DFT results

Crystal & System & Method & Remark & +2/+1 CTL referenced to the 4H-SiC VBM [eV] & -1/-2 CTL referenced to the 4H-SiC VBM [eV] \\
\hline
interstitial C defect in the near-interface region of a SiO₂/4H-SiC(11̄00) stack & 1.0 Å into amorphous SiO₂ from interface 1, bonded to 1 C + 1 O at charge +2 and to 1 O at charge -2 & TASK & one site in one model; one charge is only metastable; includes a wider rearrangement of the stack; its rebonding leaves an atom further out short of a bond; the same calculation in HSE06 missed its lab check & -0.74 & 3.02 \\